{"compound": "cubic Mn₂Ir₃O₈", "space_group": "P4₃32", "method": "r2SCAN+U", "remark": "the magnetic order is undecided", "net spin moment [μB/atom]": 0.31}
{"compound": "tetragonal Fe₅Pd", "space_group": "P4/nmm", "method": "r2SCAN", "remark": "the magnetic order is undecided", "net spin moment [μB/atom]": 0.00}
{"compound": "triclinic InAlSn₃N₄", "space_group": "P1", "method": "r2SCAN+rVV10", "net spin moment [μB/atom]": 0.00}
{"compound": "orthorhombic Cr₂FeP₃", "space_group": "Pnma", "method": "r2SCAN", "net spin moment [μB/atom]": 0.00}